{"compound": "monoclinic CeNpAsO", "space_group": "P21", "method": "r2SCAN+rVV10", "m(Ce) [Bohr magnetons]": 1.03, "m(Np) [Bohr magnetons]": 3.24}
{"compound": "monoclinic La6Ir2SeS3", "space_group": "C2/m", "method": "r2SCAN+rVV10", "volume-normalized absorption cross section of a small nanosphere in water (400–700 nm) [μm²/μm³]": 8.8, "volume-normalized absorption cross section of a small nanosphere in water (700–1350 nm) [μm²/μm³]": 14}
{"compound": "CsIn5Br6", "space_group": "C2/m", "method": "r2SCAN+rVV10", "V/N [A^3/atom]": 36.0}
{"compound": "triclinic C10H13Cl3S2Se", "space_group": "P-1", "method": "r2SCAN+rVV10", "Vzz(Se) [×10²¹ V/m²]": -106, "asymmetry parameter η of the Se EFG tensor": 0.05}
{"compound": "hexagonal K5Pu3O12", "space_group": "P-62m", "method": "r²SCAN", "m(Pu) [Bohr magnetons]": 1.64}
{"compound": "cubic double perovskite Sr2GaTaO6", "method": "r2SCAN shifted to the HSE06 gap", "long-wavelength refractive index": 1.99, "clamped-ion dielectric permittivity ε(∞)": 3.95, "real part of the complex refractive index at 589 nm": 2.02, "Abbe no.": 41, "direct absorption edge (α = 1 μm⁻¹) [eV]": 5.80, "computed absorption threshold measured from the band-gap energy [eV]": 0.21}
{"compound": "monoclinic Ba2SnSbP", "space_group": "P21/m", "method": "r2SCAN+rVV10", "energy above the convex hull [meV/atom]": 45, "cohesion energy [eV per atom]": 3.84, "ρ [g/cm3]": 4.86, "formation energy per atom including spin-orbit coupling [eV per atom]": -0.989}
{"compound": "rhombohedral La5Y3P8", "space_group": "R-3m", "method": "r2SCAN+rVV10", "interband imaginary permittivity ε″ at 3 eV": 8.5, "interband imaginary permittivity ε″ at 5 eV": 8.7}
{"compound": "trigonal CaBeO2", "space_group": "P3121", "method": "r2SCAN shifted to the HSE06 gap", "n(E ⊥ c) at 589 nm": 1.77, "refractive index for 589 nm light polarised parallel to the c-axis": 1.78}
{"compound": "monoclinic Cs2TlBi2", "space_group": "C2/c", "method": "r2SCAN+rVV10", "Vzz(Bi) [×10²¹ V/m²]": -99.4, "asymmetry parameter η of the Bi EFG tensor": 0.44, "Bi quadrupolar coupling constant CQ (absolute value) [MHz]": 1014, "position of the highest-frequency peak in the bismuth NQR spectrum [MHz]": 166}
{"compound": "garnet-type Sr3In2Ge3O12", "method": "r²SCAN", "formation energy [eV per atom]": -2.38}
{"compound": "Y4Rh", "space_group": "I41/amd", "method": "r²SCAN", "Y 4d orbital occupancy per atom": 2.0, "normalized first moment of the occupied Y 4d projected density of states about EF [eV]": -1.41, "Rh 4d orbital occupancy per atom": 8.4, "normalized first moment of the occupied Rh 4d projected density of states about EF [eV]": -3.06}
{"compound": "tetragonal CoZn3", "space_group": "I4/mmm", "method": "r²SCAN", "ρλ along the worst axis [×10⁻¹⁶ Ω m²]": 68.2}
{"compound": "monoclinic C14H14N4O7", "space_group": "P21", "method": "r2SCAN+rVV10", "Bader volume averaged over C sites [Å³]": 8.1, "Bader volume averaged over H sites [Å³]": 5.9, "Bader volume averaged over O sites [Å³]": 16.1, "Bader volume averaged over N sites [Å³]": 8.8}
{"compound": "monoclinic NiVSe2", "space_group": "P21/m", "method": "r²SCAN", "computed Eg [eV]": 0.00}
{"compound": "monoclinic TlOsBr6", "space_group": "C2/c", "method": "HSE06", "computed Eg [eV]": 1.11}
{"compound": "Y2AgSi3", "space_group": "Imm2", "method": "r²SCAN", "elastic tensor component C44 [GPa]": 67.1, "elastic tensor component C55 [GPa]": 55.8, "elastic tensor component C66 [GPa]": 67.1}
{"compound": "LiAgIn2S4", "space_group": "I-4", "method": "r²SCAN", "V/N [A^3/atom]": 23.7}
{"compound": "Magnéli phase V6O11", "method": "r2SCAN+U", "effective density of states in the valence band at room temperature [per cm³]": 2.8e+20, "valence-band separation Ev1 − Ev2 within the VBM spin channel [eV]": 0.00, "energy separation between the spin-up and spin-down valence-band maxima [eV]": 1.86}
{"compound": "Hf2AuZn6", "space_group": "P-3m1", "method": "r²SCAN", "Re(ε) at 633 nm": -3.5, "Im(ε) at 633 nm": 17}
{"compound": "Ra2PtThO6", "space_group": "Fm-3m", "method": "r²SCAN", "Pt–O nearest-neighbor distance [Å]": 2.03, "Th–O nearest-neighbor distance [Å]": 2.27, "Ra–O nearest-neighbor distance [Å]": 3.05}
{"compound": "orthorhombic NaLiMoO4", "space_group": "Cmcm", "method": "r²SCAN", "effective mass of electrons [m₀]": 8.10}
{"compound": "tetragonal ScPt2Zn", "space_group": "P4/mmm", "method": "r²SCAN", "modulus of rigidity [GPa]": 55.6, "tensile modulus [GPa]": 150, "ν": 0.35, "ρ [g/cm3]": 13.1, "hydrostatic bulk modulus [GPa]": 168, "elastic anisotropy (universal index)": 2.3}
{"compound": "tetragonal La2RhAu3Al4", "space_group": "P-4m2", "method": "r²SCAN", "La 5d orbital occupancy per atom": 2.1, "normalized first moment of the occupied La 5d projected density of states about EF [eV]": -2.41, "La 4f orbital occupancy per atom": 0.2, "normalized first moment of the occupied La 4f projected density of states about EF [eV]": -1.93, "Rh 4d orbital occupancy per atom": 8.5, "normalized first moment of the occupied Rh 4d projected density of states about EF [eV]": -2.42}